{"formula": "free-standing (112) slab of tetragonal (P42/nmc) ZrO2 with 8 cation layers", "case": "indexing cell 3.6 Å × 3.6 Å × 5.2 Å, NH3 uptake of 1 per 37 Å² per side", "xc": "r2SCAN+rVV10", "remark": "not checked against measurements; it may have no barrier to the lower form; sensitive to the arrangement of H; only metastable", "average bond distance d_avg on the higher-vacuum-level face for NH2 coordinated by 1 cation [angstrom]": 2.09, "average Bader charge of NH2 bonded to 1 cation on the surface with the higher vacuum level [e]": -0.59, "mean bond distance from O to its 3 nearest-neighbor cations at the surface where the vacuum level is higher [angstrom]": 2.11, "Bader charge averaged over O atoms bound to 3 cations on the face of higher vacuum level [e]": -1.31, "average bond distance d_avg on the higher-vacuum-level face for OH coordinated by 1 cation [angstrom]": 1.94, "average Bader charge of OH bonded to 1 cation on the surface with the higher vacuum level [e]": -0.65}
{"formula": "methyl-functionalized amorphous SiO2 (model of SiOCH) with 2.8 Si-CH3/nm² and 1.4 OH/nm²", "case": "reaction O-H* + Hf(NMe2)4 → O-Hf(NMe2)3* + HNMe2 (Hf(NMe2)4 = tetrakis(dimethylamido)hafnium) at a full inhibitor layer of (dimethylamino)trimethylsilane (bound by SiMe3(NMe2) + H* → SiC3H9* + C2H7N; 0.7 per nm²), 1.45 nm² periodic slab, gas held at 10 Pa", "xc": "transition-state theory on ωB97M-V//r2SCAN+rVV10", "remark": "not checked against measurements; from a constrained structure, not a true saddle; one patch of a glass that a learned potential made; the slab may have a lower form; the top may be a constrained point on the way into the layer; with estimated vibrations", "log10 of the site-normalized net reaction rate in s⁻¹ at 150 °C, with competing channels neglected": -2.2, "log10 of the site-normalized net reaction rate in s⁻¹ at 250 °C, with competing channels neglected": -2.8, "log10 of the site-normalized net reaction rate in s⁻¹ at 350 °C, with competing channels neglected": -3.2}
{"formula": "amorphous indium gallium zinc oxide with an atomic ratio of In:Ga:Zn = 2:1:3", "case": "O atom (bonded to 2 In and 2 Zn at 1.97 to 2.36 Å), pristine, quenched model 1", "xc": "HSE06 on r2SCAN geometries", "remark": "such values missed their lab check; a learned potential made the glass", "¹⁷O QCC (C_Q) [MHz]": 2.63}
{"formula": "monoclinic HfO2", "case": "point defect Fe_i, charge +2, spin 2, about Ci symmetry, nucleus: O with 4 Hf at 2.17 to 2.28 Å, 2.57 Å from the atom with the most spin, mean of 2 alike", "xc": "HSE06", "oxygen-17 hyperfine interaction tensor eigenvalue closest to zero [MHz]": -2.51, "principal component of A(¹⁷O) with the second-largest magnitude [MHz]": -2.60, "principal component of A(¹⁷O) with the largest absolute value [MHz]": -6.86, "core spin-polarisation contribution to A_iso(¹⁷O) [MHz]": 0.77}
{"formula": "a-Al2O3 (7.2 OH/nm²)", "case": "reaction O-H* + MoO2Cl2 → O-MoO2Cl* + HCl at a full inhibitor layer of iodoethane (bound by EtI + H* → C2H5* + HI; 4.5 per nm²), slab cell with a surface area of 1.11 nm²", "xc": "r2SCAN+rVV10", "remark": "not checked against measurements; one patch of a glass that a learned potential made; the slab has a lower form", "reaction energy from the separated reactants to the adsorbed products [eV]": -0.56}
{"formula": "COOH adsorbed on the Mo (111) facet", "xc": "rev-vdW-DF2", "adsorbate net charge from Bader charge analysis [e]": -0.83, "ΔΦ (after minus before adsorption) at one adsorbate per 1.2 nm² [eV]": -0.17, "ω_max of the adsorbate (harmonic) [cm-1]": 3475}
{"formula": "substitutional Mg on the Ga site in freestanding GaS monolayer", "xc": "r2SCAN+rVV10", "remark": "not checked against measurements", "formation energy when neutral (from hcp Mg and solid Ga) [eV]": 0.16}
{"formula": "an O vacancy with added S near the interface of amorphous Al2O3 on amorphous InGaZnO4", "case": "0.6 Å into the amorphous Al2O3 from interface 1", "xc": "HSE06", "remark": "one site in one model; the passivant doesn't stay bonded at the defect; this method missed its lab check", "one third of the trace of the 33S hyperfine tensor A, atom with the most spin, charge state +3 [MHz]": 17.8}
{"formula": "vapor-phase conversion of SiH2Cl2 and CF3 into SiHCl2 and CHF3 by an abstraction mechanism", "xc": "r2SCAN-D4//ωB97X-D3(BJ)", "reaction enthalpy ΔH_r (298 K) [kJ/mol]": -56.3}
{"formula": "isolated neutral Zn–Re atom pair", "case": "head-on impact, CM-frame energies, lowest electronic state obtained", "xc": "scalar-relativistic Hartree-Fock", "remark": "not checked against measurements; lacks spin-orbit coupling, which matters here", "r_min(E = 1 eV) [angstrom]": 2.528, "r_min(E = 3 eV) [angstrom]": 2.099, "r_min(E = 10 eV) [angstrom]": 1.725, "r_min(E = 30 eV) [angstrom]": 1.421, "r_min(E = 100 eV) [angstrom]": 1.117}
{"formula": "Ca-doped polar orthorhombic Hf0.5Zr0.5O2 (Pca2₁) with Ca on 3.12% of cation sites and charge-compensating vacancies on 1.56% of O sites", "case": "+2% biaxially strained (111) film, disorder represented by a single Zr16Hf15CaO63 SQS, concerted polarization flip, polar and spacer layers exchanging roles", "xc": "r2SCAN+rVV10", "remark": "this method missed its lab check; another path to the same state is lower; real films switch at far lower fields", "theoretical intrinsic coercivity from the steepest slope of the polarization-reversal path, forward [MV/cm]": 12.9, "intrinsic coercive field for backward switching, from the steepest slope of the energy path [MV/cm]": 12.3}
{"formula": "aqueous cleavage of the Si-Si bond of SiH(OH)-SiH2 in the ring SiH(OH)(SiH2)4 (a cluster model of amorphous silicon) by water", "case": "model with 3 extra explicit waters, reacting directly in pure water without forming an adduct", "xc": "PBE0-D3(BJ)/SMD//B3LYP-D4", "remark": "this method missed its lab check; the change with temperature is unreliable", "log10 of the reaction rate per bond in 1/s from the Eyring equation for pure water at 80 °C": -1.1, "log10 of the reaction rate per bond in 1/s from the Eyring equation for pure water at 160 °C": -0.2}
{"formula": "gas-phase dissociative ionization e⁻ + SnMe3(OMe) → SnMe3 + OCH3⁺ (rearranged) + 2 e⁻", "xc": "B2GP-PLYP-D3(BJ)//ωB97X-D3(BJ)", "remark": "not checked against measurements", "thermochemical reaction threshold ΔE(0 K) [eV]": 10.71}
{"formula": "aqueous reaction Si(NHSiH3)2(OH)-NHSiH3 + F⁻ (Si–N cleavage, SiN_x cluster model)", "case": "with 3 extra explicit water molecules and 1 M etchant, via an associative route", "xc": "PBE0-D3(BJ)/SMD//B3LYP-D4", "remark": "this method missed its lab check; the change with temperature is unreliable; ωB97M-V's Si-N barriers are far below those from measured etch rates", "base-10 logarithm of the per-bond Eyring rate in s⁻¹ at 80 °C and an etchant concentration of 1 mol L⁻¹": 0.8}
{"formula": "loss of one H atom from adsorbed CH3N(CH2)CH3 to the Ni(111) surface, leaving CH3N(CH2)CH2* and H*", "xc": "RPBE//rev-vdW-DF2", "barrier height from the adsorbed reactant to the transition state [eV]": 0.97}
{"formula": "surface step TiF4* + SiH3* → TiF3* + SiH3F* on the silicon-terminated (111) face of C54 TiSi2", "xc": "harmonic transition-state theory on optB88-vdW//rev-vdW-DF2", "remark": "the same calculation in rev-vdW-DF2 missed its lab check on barriers; only an estimate, as no saddle converged", "log10(k_f/s⁻¹) at 200 °C, per site at unit coverages": 7.3, "log10(k_f/s⁻¹) at 300 °C, per site at unit coverages": 8.1, "log10(k_f/s⁻¹) at 400 °C, per site at unit coverages": 8.7, "log10(k_rev/s⁻¹) at 300 °C, per site at unit coverages": 6.8}
{"formula": "TaF5* + AlH3* → AlH3F* + TaF4* on Al3Ta(110) (Al termination)", "xc": "r2SCAN+rVV10//rev-vdW-DF2", "remark": "the same calculation in rev-vdW-DF2 missed its lab check", "E_act vs. separately adsorbed reactants [eV]": 0.48}
{"formula": "bare Ru(0001) slab", "case": "tricarbonyl(1,3-cyclohexadiene)ruthenium adsorbed on a full inhibitor layer of bis(dimethylamino)dimethylsilane (bound by SiMe2(NMe2)2 → SiC6H17N2* + ½ H2; 1.9 per nm²), less one molecule per cell,, slab cell with a surface area of 1.57 nm²", "xc": "transition-state theory on r2SCAN+rVV10", "remark": "not checked against measurements; with estimated vibrations", "Arrhenius parameter E_a of molecular desorption at 250 °C [eV]": 3.87, "log10 A (s⁻¹), molecular desorption, 250 °C": 20.9, "base-10 logarithm of the rate constant for desorption of the intact molecule in s⁻¹ at 150 °C": -25.2, "base-10 logarithm of the rate constant for desorption of the intact molecule in s⁻¹ at 250 °C": -16.4, "base-10 logarithm of the rate constant for desorption of the intact molecule in s⁻¹ at 350 °C": -10.4}
{"formula": "gas-phase reaction TaH3Cp2 → TaHCp2 + H2", "xc": "a collision-limit estimate on PBE0-D3(BJ) with Lindemann falloff", "remark": "not checked against measurements; the products need a change of spin", "log10 of the upper-bound rate coefficient in s⁻¹ (300 °C, 100 Pa N2 buffer gas)": 5.7}
{"formula": "4H-SiC", "case": "point defect N_i, 4H polytype, charge +2, spin 1/2, about Cs symmetry, nucleus: Si with 4 C at 1.84 to 1.90 Å, 2.67 Å from the atom with the most spin", "xc": "PBEsol on HSE06 geometries", "Voronoi spin population of the atom [electrons]": 0.054}
{"formula": "amorphous InZnO_x (In/Zn = 1/3)", "case": "O atom (bonded to 1 In and 3 Zn; 3.94 Å from the defect) at an O vacancy (charge 0; the missing O was bonded to 1 In and 3 Zn; nearest metals Zn at 1.7 Å, Zn at 1.9 Å, In at 2.2 Å, Zn at 2.4 Å and Zn at 3.1 Å)", "xc": "HSE06 on r2SCAN geometries", "remark": "such values missed their lab check; a learned potential made the glass; it may ionize in a larger cell", "¹⁷O QCC (C_Q) [MHz]": 1.55}
{"formula": "Al(CH3)Cl2* dissociation to Al(CH3)Cl* + Cl* on the IrAl(110) surface exposing both Al and Ir", "xc": "optB88-vdW//rev-vdW-DF2", "remark": "this method puts whole depositions too far uphill", "reaction energy relative to isolated adsorbed species, without coadsorbate interactions [eV]": 0.08}
{"formula": "amorphous InZnO_x (In/Zn = 1/1)", "case": "Zn atom (bonded to 5 O; 3.86 Å from the defect) at an O vacancy (charge 0; the missing O was bonded to 1 In and 3 Zn; nearest metals In at 1.5 Å, Zn at 1.7 Å, Zn at 2.4 Å, Zn at 2.4 Å and In at 3.4 Å)", "xc": "r²SCAN", "remark": "such values missed their lab check; a learned potential made the glass", "zinc-67 quadrupolar coupling C_Q [MHz]": 21.0, "asymmetry η_Q of the quadrupole coupling tensor": 0.83}
{"formula": "gas-phase reaction IrO2 → Ir + O2", "xc": "ωB97M-V//PBE0-D3(BJ)", "remark": "not checked against measurements; unsure, as CCSD(T) disagrees; spin-orbit coupling is treated only roughly", "heat of reaction, ΔH, at 298 K [kJ/mol]": 418.7}